Relaxed structures from a DFT study of an ordered monolayer of the sulfonic acid C4H10O3S (R-SO3H → RSO3* + ½ H2, R = butyl) on bare Ta(110)

They can include metastable forms, forms that only their symmetry keeps from distorting, and reference structures, such as a clean host or a free molecule. Many lattices were held, and may come from another functional. Learned potentials proposed many of the starting structures, and made any amorphous part.

A slab (8 C, 18 H, 6 O, 2 S and 20 Ta atoms), relaxed in rev-vdW-DF2 with the first 10 atoms held:
54
Lattice="6.6556 5.3786 0 -3.8032 2.6893 0 0 0 36" pbc="T T F"
Ta -1.902 1.345 1
Ta 0.951 1.345 1
Ta 0 4.034 1
Ta 2.852 4.034 1
Ta 1.902 6.723 1
Ta 0 0 3.329
Ta -0.951 2.689 3.329
Ta 1.902 2.689 3.329
Ta 0.951 5.379 3.329
Ta 3.803 5.379 3.329
Ta 0.954 1.355 5.632
Ta 0.014 4.045 5.629
Ta 2.866 4.037 5.642
Ta 1.89 6.7 5.622
Ta 4.74 6.714 5.631
Ta -0.978 2.731 7.883
Ta 6.602 5.365 7.896
Ta 1.983 2.67 7.988
Ta 0.971 5.38 8.08
Ta 3.806 5.35 8.083
O 0.158 0.323 10.037
O -0.834 2.575 10.118
O 1.611 2.322 10.184
O 1.225 5.206 10.271
O 3.651 5.587 10.253
S 0.296 1.714 10.534
S 2.427 5.516 11.123
H 3.216 3.359 11.666
O 2.223 6.663 11.981
C 2.682 4.131 12.238
C 0.154 1.578 12.296
H -0.81 1.058 12.414
H -2.446 2.514 12.5
H 1.666 3.773 12.46
H 0.049 2.607 12.673
H -1.578 4.03 12.86
C -2.536 3.497 12.983
H 4.391 4.959 13.265
C 3.402 4.547 13.518
H 0.344 5.249 13.947
H 2.827 5.34 14.024
H -0.05 0.115 14.528
C -2.885 3.329 14.464
C 3.577 3.356 14.463
H 2.584 2.928 14.695
H -1.707 1.55 14.878
H 0.761 1.633 14.918
H -0.868 3.079 15.245
C -1.844 2.567 15.271
H 1.497 6.791 15.578
C 4.28 3.73 15.767
H -2.145 2.479 16.327
H 3.73 4.524 16.3
H 0.557 5.555 16.445

A slab (8 C, 18 H, 6 O, 2 S and 20 Ta atoms), relaxed in rev-vdW-DF2 with the first 10 atoms held:
54
Lattice="6.6556 5.3786 0 -3.8032 2.6893 0 0 0 36" pbc="T T F"
Ta -1.902 1.345 1
Ta 0.951 1.345 1
Ta 0 4.034 1
Ta 2.852 4.034 1
Ta 1.902 6.723 1
Ta 0 0 3.329
Ta -0.951 2.689 3.329
Ta 1.902 2.689 3.329
Ta 0.951 5.379 3.329
Ta 3.803 5.379 3.329
Ta 0.937 1.332 5.602
Ta -1.886 1.366 5.599
Ta 2.851 4.03 5.645
Ta 0.001 4.052 5.684
Ta 1.899 6.713 5.664
Ta 1.818 2.644 7.82
Ta 3.885 5.383 7.805
Ta -0.003 0.055 8.037
Ta -0.988 2.669 8.042
Ta 0.96 5.449 8.09
O 2.743 5.133 9.692
O 1.726 2.961 10.125
O -1.167 2.877 10.249
O 3.049 7.926 10.179
O 0.372 5.915 10.354
S 2.847 3.846 10.507
S -2.37 2.406 11.01
O 4.464 6.475 11.603
H 1.025 1.833 11.931
H 2.323 5.404 12.129
C 2.586 4.34 12.217
C -2.662 3.523 12.373
H 1.692 3.782 12.537
H 4.69 4.481 12.645
H 0.153 0.515 12.748
H -0.624 3.792 13.034
C 3.774 4.147 13.154
C -1.582 3.423 13.444
H 0.097 5.77 13.404
H -1.425 2.36 13.7
H 3.383 6.021 14.127
C 3.568 4.975 14.427
H 1.686 2.571 14.47
C 1.854 1.507 14.713
H 5.675 5.281 14.872
H 2.657 4.636 14.955
H 0.887 1.132 15.095
C 4.763 4.92 15.376
H 0.089 4.44 15.454
H 1.158 6.583 15.724
C -0.889 4.073 15.806
H -0.758 3.022 16.111
H 4.598 5.549 16.266
H -1.161 4.653 16.702

A slab (8 C, 18 H, 6 O, 2 S and 20 Ta atoms), relaxed in rev-vdW-DF2 with the first 10 atoms held:
54
Lattice="6.6556 5.3786 0 -3.8032 2.6893 0 0 0 36" pbc="T T F"
Ta -1.902 1.345 1
Ta 0.951 1.345 1
Ta 0 4.034 1
Ta 2.852 4.034 1
Ta 1.902 6.723 1
Ta 0 0 3.329
Ta -0.951 2.689 3.329
Ta 1.902 2.689 3.329
Ta 0.951 5.379 3.329
Ta 3.803 5.379 3.329
Ta 0.938 1.337 5.597
Ta 0.011 4.038 5.615
Ta 2.867 4.039 5.662
Ta 1.903 6.72 5.656
Ta 4.747 6.72 5.671
Ta -3.77 2.692 7.857
Ta 1.822 2.673 7.922
Ta 0.923 5.388 7.874
Ta -0.869 2.697 7.981
Ta 3.823 5.374 8.061
O 3.461 6.907 9.806
O 4.172 3.858 9.895
O 1.946 2.817 10.061
O -1.015 2.597 10.166
S -2.301 2.235 10.835
S 2.986 3.564 10.821
O 2.479 4.76 11.45
O -2.983 3.345 11.451
H 0.237 4.318 11.618
H 5.272 5.627 11.687
C -0.331 5.122 12.106
C 4.729 6.467 12.142
H 2.497 2.023 12.423
H 3.746 6.119 12.484
H -0.211 2.202 12.848
H 1.345 6.24 12.879
C -1.133 1.763 13.26
C 0.416 5.784 13.254
H -1.731 2.583 13.694
H 3.602 3.904 13.68
H 1.303 3.923 13.884
H 6.415 5.283 13.885
C 0.746 4.76 14.342
C -0.775 0.75 14.351
H -0.194 4.326 14.729
H 4.953 5.708 14.779
H 1.03 1.741 15.073
H 2.511 5.763 15.144
C 0.08 1.343 15.469
C 1.554 5.345 15.498
H -0.439 2.171 15.978
H 1.004 6.158 16
H 0.324 0.583 16.229
H 1.781 4.577 16.255

A slab (4 C, 9 H, 3 O, 1 S and 12 Ta atoms), relaxed in rev-vdW-DF2 with the first 6 atoms held:
29
Lattice="4.754 2.6893 0 -3.8032 2.6893 0 0 0 36" pbc="T T F"
Ta -1.902 1.345 1
Ta 0.951 1.345 1
Ta 0 4.034 1
Ta 0 0 3.329
Ta -0.951 2.689 3.329
Ta 1.902 2.689 3.329
Ta 0.952 1.343 5.636
Ta 0.002 4.036 5.634
Ta 2.853 4.03 5.659
Ta -3.788 2.679 7.949
Ta -0.945 2.693 7.989
Ta 1.901 2.679 8.007
O -0.13 0.096 10.209
O -1.137 2.354 10.228
O 2.163 2.979 10.238
S -1.293 0.921 10.612
C -1.272 0.916 12.395
H 0.878 1.124 12.44
H 3.392 2.541 12.671
H 0.003 2.63 12.713
H 2.565 4.129 12.713
C -0.001 1.552 12.956
C 0.114 1.339 14.468
H 2.282 1.531 14.589
H 0.1 0.253 14.685
H 1.404 3.05 14.879
H -0.777 1.759 14.972
C 1.38 1.961 15.054
H 1.451 1.795 16.14

A slab (4 C, 9 H, 3 O, 1 S and 12 Ta atoms), relaxed in rev-vdW-DF2 with the first 6 atoms held:
29
Lattice="4.754 2.6893 0 -3.8032 2.6893 0 0 0 36" pbc="T T F"
Ta -1.902 1.345 1
Ta 0.951 1.345 1
Ta 0 4.034 1
Ta 0 0 3.329
Ta -0.951 2.689 3.329
Ta 1.902 2.689 3.329
Ta -1.901 1.347 5.642
Ta -0.004 4.031 5.633
Ta 0.95 1.348 5.659
Ta -0.963 2.707 7.951
Ta 1.903 2.693 8
Ta 0.939 5.367 7.999
O 0.194 0.325 10.184
O -0.824 2.577 10.238
O 1.637 2.395 10.268
S 0.342 1.748 10.62
C 0.281 1.585 12.392
H -0.623 0.975 12.537
H 1.938 4.041 12.575
H 1.155 0.969 12.654
H -0.436 3.604 12.675
C 0.221 2.882 13.192
C 1.577 3.528 13.485
H 2.31 2.732 13.709
H -0.265 2.641 14.156
H 0.706 5.233 14.549
C 1.498 4.478 14.682
H -2.311 2.326 14.851
H 1.264 3.92 15.604

A slab (4 C, 9 H, 3 O, 1 S and 12 Ta atoms), relaxed in rev-vdW-DF2 with the first 6 atoms held:
29
Lattice="4.754 2.6893 0 -3.8032 2.6893 0 0 0 36" pbc="T T F"
Ta -1.902 1.345 1
Ta 0.951 1.345 1
Ta 0 4.034 1
Ta 0 0 3.329
Ta -0.951 2.689 3.329
Ta 1.902 2.689 3.329
Ta 0.958 1.354 5.632
Ta 2.849 4.026 5.641
Ta 0 4.033 5.659
Ta 0.019 0.021 7.986
Ta -0.957 2.676 7.997
Ta 1.91 2.67 7.958
O -0.718 3.016 10.228
O 0.757 5.065 10.162
O 1.738 2.809 10.303
S 0.569 3.655 10.625
H 3.61 2.095 12.448
C 0.461 3.9 12.391
H 1.16 1.083 12.662
H -0.956 2.31 12.732
H 1.476 4.203 12.695
C -0.077 2.753 13.234
C 0.935 1.667 13.571
H 1.881 2.149 13.879
H -0.439 3.197 14.178
H 4.188 3.063 14.497
C 0.438 0.776 14.711
H -2.695 2.61 14.895
H 0.366 1.351 15.649

A slab (8 C, 18 H, 6 O, 2 S and 28 Ta atoms), relaxed in rev-vdW-DF2 with the first 14 atoms held:
62
Lattice="8.5572 8.0679 0 -3.8032 2.6893 0 0 0 36" pbc="T T F"
Ta -1.902 1.345 1
Ta 0.951 1.345 1
Ta 0 4.034 1
Ta 2.852 4.034 1
Ta 1.902 6.723 1
Ta 4.754 6.723 1
Ta 3.803 9.412 1
Ta 0 0 3.329
Ta -0.951 2.689 3.329
Ta 1.902 2.689 3.329
Ta 0.951 5.379 3.329
Ta 3.803 5.379 3.329
Ta 2.852 8.068 3.329
Ta 5.705 8.068 3.329
Ta -1.909 1.351 5.633
Ta 0.957 1.353 5.622
Ta 2.849 4.031 5.631
Ta 1.901 6.725 5.624
Ta 3.797 9.407 5.618
Ta -0.008 4.022 5.674
Ta 4.759 6.731 5.673
Ta 0.001 0.001 7.779
Ta 2.873 8.066 7.945
Ta 1.91 2.664 7.961
Ta 0.965 5.374 7.969
Ta 3.793 5.377 7.978
Ta -0.994 2.647 8.094
Ta 5.73 8.12 8.083
O 1.811 2.83 10.205
O 0.804 5.088 10.221
O 4.046 5.601 10.247
O 5.483 7.665 10.24
O 2.703 8.103 10.178
O -0.648 3.033 10.265
S 0.656 3.662 10.622
S 5.344 6.225 10.614
H 3.787 9.153 12.275
C 0.691 3.651 12.405
H 2.844 3.82 12.441
C 5.447 6.23 12.393
H 6.717 7.963 12.595
H 0.581 2.588 12.678
H -0.214 4.192 12.73
H 5.386 5.169 12.687
H 1.998 5.339 12.732
H 4.548 6.752 12.76
C 6.748 6.89 12.851
C 1.975 4.259 12.965
H 5.359 9.657 14.207
C 7.002 6.708 14.349
C 2.088 4.027 14.474
H -0.279 0.388 14.61
H 4.258 4.199 14.606
H 3.227 8.317 14.589
H 2.061 2.94 14.676
C 4.508 10.057 14.784
H 3.392 5.719 14.923
H 6.159 7.127 14.929
H 1.201 4.451 14.981
C 3.357 4.628 15.075
H 4.713 9.892 15.853
H 3.421 4.439 16.158

A slab (8 C, 18 H, 6 O, 2 S and 28 Ta atoms), relaxed in rev-vdW-DF2 with the first 14 atoms held:
62
Lattice="-9.5081 2.6893 0 -0.9508 -5.3786 0 0 0 36" pbc="T T F"
Ta -2.852 -4.034 1
Ta -9.508 -1.345 1
Ta -6.656 -1.345 1
Ta -3.803 -1.345 1
Ta -0.951 -1.345 1
Ta -7.606 1.345 1
Ta -4.754 1.345 1
Ta -7.606 -2.689 3.329
Ta -4.754 -2.689 3.329
Ta -1.902 -2.689 3.329
Ta -8.557 0 3.329
Ta -5.705 0 3.329
Ta -2.852 0 3.329
Ta 0 0 3.329
Ta -5.687 -4.026 5.617
Ta -2.835 -4.036 5.65
Ta -6.679 -1.363 5.632
Ta -0.957 -1.346 5.647
Ta -7.624 1.353 5.647
Ta -9.518 -1.334 5.678
Ta -3.79 -1.349 5.672
Ta -5.719 0.016 7.709
Ta -7.58 -2.747 8.031
Ta -4.752 -2.7 8.039
Ta -1.905 -2.682 7.98
Ta -8.543 0.033 8.034
Ta -2.854 0.006 8.011
Ta -9.509 2.672 7.998
O -10.209 -2.379 10.23
O -4.544 -2.325 10.228
O -8.741 -0.334 10.246
O -7.74 -2.593 10.253
O -2.072 -2.557 10.251
O -3.076 -0.288 10.259
S -8.915 -1.763 10.634
S -3.236 -1.722 10.632
C -8.944 -1.752 12.415
C -3.27 -1.741 12.415
H -2.711 -3.824 12.545
H -4.449 -3.531 12.646
H -7.437 1.551 12.617
H -9.181 1.841 12.645
H -7.977 -1.317 12.716
H -2.309 -1.295 12.723
H -4.082 -1.054 12.703
H -9.747 -1.047 12.688
C -3.469 -3.145 12.978
C -8.213 2.236 13.004
C -3.38 -3.152 14.507
C -8.18 2.269 14.534
H -1.909 0.119 14.722
H -2.391 -2.766 14.819
H -7.643 0.178 14.841
H -3.652 0.453 14.848
H -8.156 -2.713 14.87
H -9.893 -2.398 14.903
H -4.123 -2.447 14.922
H -9.394 0.484 14.855
C -3.602 -4.54 15.106
C -8.417 0.896 15.159
H -3.519 -4.526 16.203
H -8.401 0.943 16.258

A slab (8 C, 18 H, 6 O, 2 S and 28 Ta atoms), relaxed in rev-vdW-DF2 with the first 14 atoms held:
62
Lattice="0 8.0679 0 -6.6556 2.6893 0 0 0 36" pbc="T T F"
Ta -1.902 1.345 1
Ta -5.705 4.034 1
Ta -2.852 4.034 1
Ta 0 4.034 1
Ta -3.803 6.723 1
Ta -0.951 6.723 1
Ta -4.754 9.412 1
Ta 0 0 3.329
Ta -3.803 2.689 3.329
Ta -0.951 2.689 3.329
Ta -4.754 5.379 3.329
Ta -1.902 5.379 3.329
Ta -5.705 8.068 3.329
Ta -2.852 8.068 3.329
Ta -1.882 1.359 5.631
Ta -3.82 6.71 5.625
Ta -0.938 6.735 5.625
Ta -4.763 9.403 5.633
Ta -5.703 4.028 5.669
Ta -2.857 4.029 5.662
Ta -0.004 4.041 5.673
Ta -2.855 8.066 7.769
Ta -1.908 5.47 7.948
Ta -0.005 0.004 8.044
Ta -3.796 2.577 7.983
Ta -0.924 2.73 8.027
Ta -4.783 5.347 8.009
Ta -5.697 8.073 8.063
O -1.881 5.35 10.126
O -3.862 2.705 10.198
O -6.331 2.967 10.266
O -0.865 3.123 10.332
O -4.829 4.973 10.267
O -6.066 7.855 10.276
S -5.006 3.543 10.642
S -0.728 4.568 10.65
H -2.634 8.534 11.847
H -3.19 6.108 11.873
H -0.725 6.934 12.004
C -4.944 3.444 12.423
C -0.843 4.813 12.424
H -5.144 2.382 12.641
H -0.271 1.574 12.682
H -3.897 3.662 12.689
C -1.212 6.273 12.743
H -1.586 4.089 12.797
C -2.72 6.557 12.761
H -6.511 7.227 12.818
C -3.024 8.056 12.762
H -4.112 8.235 12.779
H -5.599 5.416 12.913
C -5.919 4.382 13.118
H -2.582 8.563 13.639
H -3.166 6.075 13.654
H -0.776 6.523 13.728
C -5.96 4.138 14.628
H -6.286 3.099 14.82
H -1.262 2.354 14.957
H -4.938 4.221 15.043
H -6.551 6.153 15.224
C -0.234 2.422 15.352
H -0.275 2.215 16.431
